r²SCAN gives Cu4AgAu (space group F-43m) an absorption of a small sphere in water (400 to 700 nm) of 21 μm²/μm³ and an absorption of a small sphere in water (700 to 1350 nm) of 3.4 μm²/μm³.
r²SCAN+rVV10 predicts that NiAlTe (space group R3m) has an absorption of a small sphere in water (400 to 700 nm) of 13 μm²/μm³ and an absorption of a small sphere in water (700 to 1350 nm) of 1.5 μm²/μm³.
r²SCAN predicts that SrCu2In2 (space group C2/m) has an absorption of a small sphere in water (400 to 700 nm) of 23 μm²/μm³ and an absorption of a small sphere in water (700 to 1350 nm) of 5.5 μm²/μm³.
r²SCAN+rVV10 gives Th2GeSe (space group R-3m, #166) an absorption of a small sphere in water (400 to 700 nm) of 14 μm²/μm³ and an absorption of a small sphere in water (700 to 1350 nm) of 16 μm²/μm³.
r²SCAN predicts that Pt5Ag3 (space group C2/m, #12) has an absorption of a small sphere in water (400 to 700 nm) of 17 μm²/μm³ and an absorption of a small sphere in water (700 to 1350 nm) of 3.1 μm²/μm³.
r²SCAN gives Sr3YPd8 (space group R3m) an absorption of a small sphere in water (400 to 700 nm) of 19 μm²/μm³ and an absorption of a small sphere in water (700 to 1350 nm) of 5.0 μm²/μm³.
r²SCAN predicts that Ta5Ru6Ge (space group Immm, #71) has an absorption of a small sphere in water (400 to 700 nm) of 7.7 μm²/μm³ and an absorption of a small sphere in water (700 to 1350 nm) of 3.3 μm²/μm³.
r²SCAN gives CaRh6Sb3As (space group P-6m2) an absorption of a small sphere in water (400 to 700 nm) of 14 μm²/μm³ and an absorption of a small sphere in water (700 to 1350 nm) of 4.8 μm²/μm³.
r²SCAN gives ThAs2 (space group Pnma) an absorption of a small sphere in water (400 to 700 nm) of 9.1 μm²/μm³ and an absorption of a small sphere in water (700 to 1350 nm) of 2.2 μm²/μm³.
r²SCAN predicts that PdCuGa4 (space group I4/mcm, #140) has an absorption of a small sphere in water (400 to 700 nm) of 14 μm²/μm³ and an absorption of a small sphere in water (700 to 1350 nm) of 2.5 μm²/μm³.
r²SCAN gives SrHgSn (space group P6_3mc, #186) an absorption of a small sphere in water (400 to 700 nm) of 15 μm²/μm³ and an absorption of a small sphere in water (700 to 1350 nm) of 2.2 μm²/μm³.
r²SCAN gives LaYNi4 (space group F-43m) an absorption of a small sphere in water (400 to 700 nm) of 13 μm²/μm³ and an absorption of a small sphere in water (700 to 1350 nm) of 4.3 μm²/μm³.
r²SCAN gives YScZn (space group I4mm) an absorption of a small sphere in water (400 to 700 nm) of 20 μm²/μm³ and an absorption of a small sphere in water (700 to 1350 nm) of 6.4 μm²/μm³.
r²SCAN predicts that PdGa5 (space group I4/mcm, #140) has an absorption of a small sphere in water (400 to 700 nm) of 7.2 μm²/μm³ and an absorption of a small sphere in water (700 to 1350 nm) of 2.3 μm²/μm³.
r²SCAN gives BaRhAs2 (space group Fmm2, #42) an absorption of a small sphere in water (400 to 700 nm) of 14 μm²/μm³ and an absorption of a small sphere in water (700 to 1350 nm) of 6.2 μm²/μm³.
r²SCAN predicts that Rh3PdB2 (space group C2/m) has an absorption of a small sphere in water (400 to 700 nm) of 19 μm²/μm³ and an absorption of a small sphere in water (700 to 1350 nm) of 4.1 μm²/μm³.
r²SCAN gives CaAu4Sb (space group F-43m, #216) an absorption of a small sphere in water (400 to 700 nm) of 12 μm²/μm³ and an absorption of a small sphere in water (700 to 1350 nm) of 3.7 μm²/μm³.
r²SCAN+rVV10 predicts that La2C (space group Cmce) has an absorption of a small sphere in water (400 to 700 nm) of 16 μm²/μm³ and an absorption of a small sphere in water (700 to 1350 nm) of 8.6 μm²/μm³.
r²SCAN predicts that Cr2Ni9Al (space group P4/mmm, #123) has an absorption of a small sphere in water (400 to 700 nm) of 11 μm²/μm³ and an absorption of a small sphere in water (700 to 1350 nm) of 2.9 μm²/μm³.
r²SCAN predicts that Ta3NiRu2 (space group Cmmm, #65) has an absorption of a small sphere in water (400 to 700 nm) of 9.5 μm²/μm³ and an absorption of a small sphere in water (700 to 1350 nm) of 4.2 μm²/μm³.
r²SCAN predicts that AgAuAl (space group I4mm, #107) has an absorption of a small sphere in water (400 to 700 nm) of 16 μm²/μm³ and an absorption of a small sphere in water (700 to 1350 nm) of 2.9 μm²/μm³.
r²SCAN gives FeRhPtCu (space group F-43m, #216) an absorption of a small sphere in water (400 to 700 nm) of 11 μm²/μm³ and an absorption of a small sphere in water (700 to 1350 nm) of 3.3 μm²/μm³.
r²SCAN gives Ta2ZnGa2Al3 (space group P-4m2, #115) an absorption of a small sphere in water (400 to 700 nm) of 7.2 μm²/μm³ and an absorption of a small sphere in water (700 to 1350 nm) of 3.8 μm²/μm³.
r²SCAN gives MnPd7P2 (space group I4/mmm, #139) an absorption of a small sphere in water (400 to 700 nm) of 17 μm²/μm³ and an absorption of a small sphere in water (700 to 1350 nm) of 5.7 μm²/μm³.
r²SCAN gives CuPdSe2 (space group Pmna, #53) an absorption of a small sphere in water (400 to 700 nm) of 19 μm²/μm³ and an absorption of a small sphere in water (700 to 1350 nm) of 6.0 μm²/μm³.
r²SCAN predicts that Sc3ZrNi2 (space group Pmc21) has an absorption of a small sphere in water (400 to 700 nm) of 14 μm²/μm³ and an absorption of a small sphere in water (700 to 1350 nm) of 5.9 μm²/μm³.
r²SCAN predicts that ScPt2Si (space group Cmcm, #63) has an absorption of a small sphere in water (400 to 700 nm) of 9.6 μm²/μm³ and an absorption of a small sphere in water (700 to 1350 nm) of 4.9 μm²/μm³.
r²SCAN+rVV10 predicts that CaLa2Se3 (space group Immm) has an absorption of a small sphere in water (400 to 700 nm) of 17 μm²/μm³ and an absorption of a small sphere in water (700 to 1350 nm) of 29 μm²/μm³.
r²SCAN predicts that Pd5AuBi4 (space group I4) has an absorption of a small sphere in water (400 to 700 nm) of 13 μm²/μm³ and an absorption of a small sphere in water (700 to 1350 nm) of 3.1 μm²/μm³.
r²SCAN predicts that MgZr2Zn (space group Cm, #8) has an absorption of a small sphere in water (400 to 700 nm) of 15 μm²/μm³ and an absorption of a small sphere in water (700 to 1350 nm) of 5.1 μm²/μm³.
r²SCAN+rVV10 predicts that La4GeAsS2 (space group P2/m, #10) has an absorption of a small sphere in water (400 to 700 nm) of 13 μm²/μm³ and an absorption of a small sphere in water (700 to 1350 nm) of 8.6 μm²/μm³.
r²SCAN gives BaInSn3 (space group Cmcm, #63) an absorption of a small sphere in water (400 to 700 nm) of 12 μm²/μm³ and an absorption of a small sphere in water (700 to 1350 nm) of 4.3 μm²/μm³.